Simulation summary

LAK on r2SCAN geometries gives an O atom (bonded to 1 Ga and 3 Zn; 3.32 Å from the defect) at an O vacancy (charge +2; the missing O was bonded to 1 Ga and 2 Zn; nearest metals Zn at 2.0 Å, Zn at 2.7 Å, Ga at 2.7 Å, Zn at 2.8 Å and Zn at 3.0 Å) in amorphous Ga-Zn oxide (Ga:Zn = 1:5) (remark: such values missed their lab check; a learned potential made the glass; includes a lasting rearrangement of the glass) a nuclear quadrupole coupling constant C_Q of ¹⁷O of 3.13 MHz.
rev-vdW-DF2 gives CHCHCCHO adsorbed on the Ir (100) facet (remark: this method missed its lab check) a ΔEf (vs. CH4(g), H2O(g), H2(g)) of 3.02 eV.
r²SCAN gives hexagonal zinc(II) sulfide (ZnS) (P6_3mc) (hexagonal wurtzite, tensile loading parallel to [0001], cell otherwise free to deform) an interatomic distance of the most elongated Zn-S neighbor pair at 12.5% strain in tension of 2.581 Å, an interatomic distance of the most elongated Zn-S neighbor pair at 13.3% strain in tension of 2.621 Å and an interatomic distance of the most elongated Zn-S neighbor pair at 15% strain in tension of 2.708 Å.
r²SCAN gives an O atom (bonded to 4 In; 3.51 Å from the defect) at an O vacancy (charge +2; the missing O was bonded to 1 In and 2 Ga; nearest metals Ga at 1.7 Å, Ga at 2.2 Å, In at 2.3 Å, Zn at 3.1 Å and In at 3.3 Å) in amorphous oxide with a metal composition of In:Ga:Zn = 2:1:1 (remark: not checked against measurements; a learned potential made the glass; includes a lasting rearrangement of the glass; without the cell's charged background, about 0.2 eV higher per unit of positive charge; with the core hole its sign may differ) an initial-state O 1s core-level shift (CLS) from the mean O binding energy in the defect-free film of 0.18 eV and an initial-state oxygen 1s core-electron binding energy minus that of the same atom without the defect of -0.11 eV.
DD-PBE0 on r2SCAN geometries gives an additional nickel atom in the amorphous ZnSnO3 matrix (midgap Fermi level) (remark: not checked against measurements; a learned potential made the glass) an energetically favoured charge state of 2 e.
PBEsol on HSE06 geometries gives an N vacancy (charge +1; 6.1 Å into the Al0.25Ga0.75N from the interface at the Ga face (0001) of GaN; nearest its centre are Ga at 2.0 Å, Ga at 2.0 Å and Ga at 2.0 Å) in a stack of pseudomorphic Al0.25Ga0.75N/GaN(0001) (remark: atoms' shifts narrowly missed their lab check; one small model of the interface; the alloy is an ordered stand-in) a mean initial-state Ga 2p core-level shift (CLS) in binding energy due to the defect for 3 atoms at 2.0 Å from its centre of 0.88 eV, a defect-induced initial-state Al 2p core-level shift for one atom 2.1 Å from the defect center of 1.10 eV, a mean initial-state N 1s core-level shift (CLS) in binding energy due to the defect for 3 atoms at 3.1 Å from its centre of 0.50 eV, a mean initial-state N 1s core-level shift (CLS) in binding energy due to the defect for 9 atoms at 3.2 Å from its centre of 0.45 eV and a defect-induced initial-state Al 2p core-level shift for one atom 3.2 Å from the defect center of 0.30 eV.
HISS gives P on Si's site next to interstitial O in beta-Si3N4 (P63/m) (net spin 0 μB at charge +1 and 1 μB at charge 0, in a metastable form at charge +1) (remark: it has rearranged away from the named sites; a lower electronic state was found; the pair isn't bound at some charges; one vibration describes it poorly; such values missed their lab check) a Huang–Rhys S of the final charge state +1 after a vertical transition at the geometry of charge state 0 of 21, an effective phonon energy at charge +1, +1/0 configuration coordinate of 93 meV, a Huang–Rhys S of the final charge state 0 after a vertical transition at the geometry of charge state +1 of 100 and an effective phonon energy at charge 0, +1/0 configuration coordinate of 42 meV.
PBEsol (partly with r2SCAN force constants) + T-matrix predicts that P on O's site in α-Al2O3 (R-3c) (neutral, 1 unpaired electron) (remark: not checked against measurements; leaves out scattering by the defect's spin or reorientation) has a lowest resonance frequency of phonon scattering from scattering phase shifts, sharp and broad resonances alike of 4.6 THz.
HSE06 ΔSCF on r2SCAN geometries predicts that Mg on In's site next to Si on In's site in zinc-blende InP (F-43m) (charge 0, atom: Mg with 4 P at 2.49 to 2.58 Å, part of the defect) (remark: such values missed their lab check, which had only other elements; one k-point can split like atoms by about 0.3 eV; the frozen core may make Mg's shifts 10 to 20% too large) has a Mg 2p core-level shift with respect to Mg_In in the -1 charge state of 0.40 eV.
r²SCAN predicts that an O atom (bonded to 3 Ga; 2.87 Å from the defect) at interstitial H (charge -1; as H on metal; nearest metals Ga at 1.6 Å, Ga at 2.3 Å, Ga at 2.4 Å, Ga at 2.8 Å and Ga at 3.0 Å) in amorphous In-Ga oxide (In:Ga = 1:5) (remark: not checked against measurements; a learned potential made the glass; usually not the lowest form at this charge; without the cell's charged background, about 0.2 eV higher per unit of positive charge; with the core hole its sign may differ) has an initial-state O 1s core-level shift (CLS) from the mean O binding energy in the defect-free film of 0.05 eV and an initial-state oxygen 1s core-electron binding energy minus that of the same atom without the defect of -0.24 eV.
HSE06 on r2SCAN geometries predicts that an In atom (bonded to 4 O; to 5 O without the defect; 2.52 Å from the defect) at an O vacancy holding one H (charge -1; as H on metal; the missing O was bonded to 4 In; nearest metals In at 2.0 Å, In at 2.5 Å, In at 2.5 Å, Ga at 2.7 Å and In at 3.2 Å) in amorphous oxide with a metal composition of In:Ga:Zn = 10:1:1 (remark: such values missed their lab check, which had only other elements; a learned potential made the glass; it may ionize in a larger cell; metals trap two of the electrons, and in HSE06 such forms are almost never as stable as charge +1; includes a lasting rearrangement of the glass; the sign means little, as η is near 1) has a ¹¹⁵In quadrupole coupling C_Q (eQV_zz/h) of 251 MHz.
HSE06 gives a nitrogen dopant on an oxygen site in hexagonal lanthanum(III) oxide (P-3m1) (net magnetization 2 μB (q = +3), 1 μB (q = +2)) (remark: one charge is never the lowest (negative U); such barriers missed their lab check, and real ones can be far lower) a Marcus electron-capture barrier, q = +3 of 1.04 eV.
HSE06 predicts that a titanium–magnesium defect pair (Ti_Si–Mg_Si) in 4H-carborundum (4H polytype, charge -1, spin 1/2, on the quasi-cubic site of Si and the quasi-cubic site of Si, about C1 symmetry, nucleus: Si with 4 C at 1.85 to 1.88 Å, 1.85 Å from the atom with the most spin) has a spin density integrated over the atom's Voronoi cell of 0.002 electrons, an atomic s spin population ρs (PAW sphere) of -0.003 electrons, a Np↑ − Np↓ in the atom's PAW sphere of -0.006 electrons and an integrated d spin density inside the atomic PAW sphere of 0.010 electrons.
r2SCAN ΔSCF on r2SCAN+rVV10 geometries gives a C atom (in C2H5; bonded to 2 H and C, and to Ga of the surface) of reacted AlEt3 (split into C4H10Al (on Ga and O) and C2H5 (on Ga)) on clean (010) surface of β-Ga2O3 (adsorbed at a surface density of 0.73 × 10¹⁴ per cm²) (remark: not checked against measurements; the surface is metastable, as it has a lower form; other products may be lower) a C 1s binding energy shift relative to C bonded to 2 H, C and Al in gas-phase triethylaluminum of 0.03 eV, a C 1s core-level shift, initial-state term, relative to C with 2 H, C and Al neighbors in gaseous Al(C2H5)3 of 1.35 eV and a core-hole screening contribution to the C 1s BE shift, referenced to C bonded to 2 H, C and Al in gaseous Al(C2H5)3 of -1.32 eV.
r2SCAN+rVV10 gives one HF molecule in BSG oxide with a 4:15 B-to-Si atomic ratio (simulation cell Si30B8O72) (static, min.-energy site, 1 cell, d(center–nearest atom) = 2.7 Å in pristine glass, min. contact d(H···O) = 1.73 Å) (remark: the glass is a bond-switching model) a harmonic vibrational frequency of the guest's highest mode with the glass atoms frozen of 3600 cm-1, a guest harm. vib. freq. (2nd highest, glass fixed) of 720 cm-1, a 3rd highest harmonic vibrational wavenumber of the guest in the rigid glass of 600 cm-1, a 4th highest harmonic frequency of the guest (host atoms fixed) of 180 cm-1, a 5th highest harmonic frequency of the guest (host atoms fixed) of 100 cm-1 and a 6th highest harmonic frequency of the guest (host atoms fixed) of 70 cm-1.
r2SCAN on HSE06 geometries predicts that a tin–oxygen defect pair (Sn_Ga–O_As) in zincblende gallium monoarsenide (F-43m) (charge +1, spin 1/2, about C3v symmetry, nucleus: Ga with 1 O at 2.03 Å and 3 As at 2.44 to 2.51 Å, 3.82 Å from the atom with the most spin, mean of 3 alike) (remark: this charge is never the stable one; the isotropic part lacks core polarization; in a test radical the isotropic part was over 25% off the all-electron value) has a Fermi contact term for ⁶⁹Ga of -5.58 MHz and a Ga-69 dipolar hyperfine constant A_dip (A∥ = A_iso + 2A_dip) of 1.88 MHz.
PBEsol ΔSCF on r2SCAN+rVV10 geometries predicts that an F atom (bonded to Hf of the surface) of reacted MoF6 (split into F5Mo (on Hf and O) and F (on Hf)) on HfO2(001) (monoclinic, fluorinated, bridging F: 7.6 nm⁻²) (adsorbed at a surface density of 0.95 × 10¹⁴ per cm²) (remark: its lab check passed, but had no case like this; one of several forms of this termination; the surface is metastable, as it has a lower form; other products may be lower) has a F 1s BE (vs. E_vac of the adsorbate-free surface, one-point calibration to experiment) of 689.91 eV.
HSE06 gives Pca2₁ HfO2 with 12.5% Gd on cation sites and 6.25% F on anion sites (σ = 0, single SQS configuration, Hf28Gd4O60F4) (remark: not checked against measurements; 4f levels left out) a calculated Eg (counting any defect levels) of 6.05 eV.
r2SCAN+rVV10 predicts that the reaction Si-O + HF → Si-F + H-O of one molecule with one Si-O bond in amorphous CaMgSi2O6 (at one 1.62 Å bond picked for a low transition state, with the attacked Si bonded to 4 O, and the leaving O to 1 Si and 2 Mg at angles of 110° and 120° to the bond, with the molecule beside it, before it reacts) (remark: a learned potential made the glass; other bonds change too) has a Bader charge on Si at the site of attack of 3.23 e, a Bader effective charge of the departing O atom of -1.62 e, a Bader charge of the fluorine from the molecule of -0.82 e and an AIM charge on the hydrogen atom being transferred of 0.76 e.
r2SCAN ΔSCF on HSE06 geometries predicts that a Si atom (bonded to 4 O at 1.58 to 1.78 Å; 2.8 Å from the defect's centre; 5.4 Å into the amorphous SiO2 from the interface) at an O vacancy (charge +2; 5.7 Å into the amorphous SiO2 from the interface) in a stack of a-SiO2/a-InGaZnO4 stack (model 2) (remark: atoms' shifts narrowly missed their lab check; one small model of the interface; atoms move off their sites; the frozen core made Si's shifts 12% too large in test molecules) has a silicon 2p binding energy minus its average over the interior of the amorphous SiO2 lacking the defect of 2.43 eV.
HSE06-D3(BJ)//r2SCAN+rVV10 gives the reaction Si2Cl6(g) → SiCl3* + SiCl3* (dissociative adsorption) at the two atoms of one dimer (bare Ge and bare Ge) on otherwise H-covered Ge(001)-2×1 (2.56 nm² cell) (remark: not checked against measurements) a reactant adsorption energy (negative if bound) of -0.85 eV.
HSE06 gives an yttrium–aluminum defect pair (Y_Ti–Al_Ti) in anatase titanium(IV) oxide (I4_1/amd) (charge -1, spin 1/2, about Cs symmetry, nucleus: Ti with 6 O at 1.83 to 2.16 Å, 2.16 Å from the atom with the most spin) (remark: this charge is never the stable one) a ⁴⁷Ti isotropic hyperfine coupling constant of 2.73 MHz, a dipolar hyperfine constant T for ⁴⁷Ti (A∥ = a_iso + 2T) of -0.14 MHz, a ⁴⁷Ti quadrupolar coupling constant of 33.8 MHz, an EFG asymmetry (Vxx − Vyy)/Vzz of 0.38, a spin density integrated over the atom's Voronoi cell of -0.019 electrons and an atomic s spin population ρs (PAW sphere) of -0.001 electrons.
HSE06 ΔSCF on r2SCAN+rVV10 geometries predicts that an N atom (in C8H21N2Si; bonded to H, C and Si; donating an H bond to O) of reacted SiH2(NHtBu)2 (split into C8H21N2Si (on Cu and O) and OH (with O from the slab, with no bond to the surface)) on clean (111)-oriented Cu2O surface (adsorbed at a surface density of 0.81 × 10¹⁴ per cm²) (remark: not checked against measurements; another termination may be more stable; the surface is metastable, as it has a lower form; includes a rearrangement of the slab; other products may be lower) has a core-level N 1s binding-energy shift (relative to N bonded to H, C and Si in gaseous SiH2(NHtBu)2) of 0.10 eV.
optB88-vdW on rev-vdW-DF2 geometries gives an ordered monolayer of the thiol C6H6S (R-SH → RS* + ½ H2, R = phenyl) on bare θ-TaN(0001), ending in Ta (grafting density 3.84 molecules/nm², 2 per simulation cell) (remark: this kind of calculation missed its lab check; such changes were mostly too negative; noisy by about 0.05 eV; a ring has leant over, and binds through its carbons) a WF shift vs. uncoated substrate of -2.15 eV.
HSE06 on r2SCAN+rVV10 geometries gives polar orthorhombic ZrO2 (space group Pca2_1) with 6.25% of the cations replaced by La and 6.25% by Ta (Zr28La2Ta2O64 SQS (one configuration), (001) film strained biaxially by 0%, collective polarization reversal, anions crossing the cation planes, Pbcm-mediated) a calculated Eg (at the transition state) of 5.18 eV.
r²SCAN gives a boron–boron defect pair (B_Mg–B_Mg) in cubic magnesium monoxide (MgO) (Fm-3m) (charge +2, Ci symmetry, local vibrational mode: the 3rd highest of 8, shared by the defect's B and B) (remark: its lab check passed, but had no case like this) an isotopic shift of the harmonic frequency on replacing both ¹¹B atoms of the defect with ¹⁰B of 40.4 cm-1.
HSE06 ΔSCF on r2SCAN+rVV10 geometries predicts that a W atom (in F4HO2W; bonded to 4 F and O, and to O of the surface) of the adsorbed product of the step O-WF5* + H2O2 → O-WF4(OOH)* + HF (earlier: WF6 binds at O-H and loses F as HF) on SiO2(101) (α-cristobalite, single SiOH: 4.9 nm⁻²) (adsorbed at a surface density of 0.61 × 10¹⁴ per cm²) (remark: its lab check passed, but had no case like this; its calibration, in a metal, may not carry over; the product may have lower forms; less sure, as electrons probably drifted into a level that the hole pulls down; functionals disagree widely; less sure for a transition metal in a compound) has a W 4f7/2 BE (vs. E_vac of the adsorbate-free surface, one-point calibration to experiment) of 43.46 eV.
r²SCAN predicts that a gallium dangling bond back-bonded to three N atoms with an S atom added, near the interface of Si3N4 on the polar faces of GaN (interface 1 (Si3N4 on Ga-polar GaN(0001)), 0.6 Å into the GaN) (remark: one site in one model; a metastable level in HSE06; a lower structure may be missing; the passivant also bonds to other atoms; the same calculation in HSE06 missed its lab check) has a (0/-1) charge transition level above the VBM of GaN of 1.10 eV.
ωB97M-V/C-PCM//B3LYP-D4 predicts that Si–O bond cleavage in water of the SiON model cluster Si(NH2)(OH)2–OSiH3 by OH⁻ accompanied by N(CH3)4⁺ (associative mechanism, 3 additional explicit waters, preformed etchant complex at 1 mol/L) (remark: this method missed its lab check) has a Gibbs free energy barrier at 25 °C (largest rise from the reactants or any preceding minimum) of 47.7 kJ/mol and a lg(k/s⁻¹) per bond from Eyring theory at 25 °C and c(preassociated etchant) = 1 mol/L of 4.4.
transition-state theory on RPBE with r2SCAN+rVV10's prefactor gives an isolated Au adatom at the A-type step (square microfacet) of Re(0001) (remark: the same calculation in r2SCAN+rVV10 missed its lab check on barriers) a terrace hopping rate per path at 25 °C of 2.5e+09 s⁻¹, a terrace hopping rate per path at 100 °C of 9e+09 s⁻¹ and a terrace hopping rate per path at 250 °C of 3.8e+10 s⁻¹.
r2SCAN+rVV10 predicts that a neutral Ge atom on C's site in bare diamond(001)-2×1 (1.01 nm² slab cell) (remark: its electronic state is in doubt) has a net Bader charge on the Ge atom in the second atomic layer of 1.58 e and a Bader charge of the Ge atom (in the third atomic layer (between the dimer rows)) of 1.68 e.
r²SCAN predicts that Au impurity at the Sigma 3 (112) symmetric tilt boundary about [1-10] in bcc Mo (most stable solute configuration, Γ = 1/0.73 atoms/nm²) has a smallest Au-Mo spacing around the Au solute of 2.71 Å, a Bader charge on the Au solute atom of -1.15 e and a Voronoi volume of the Au solute of 16.5 Å^3.